First-principles data

r²SCAN gives HfZnIn$_2$ [P4/mmm] a V/N of 19.7 A^3/atom.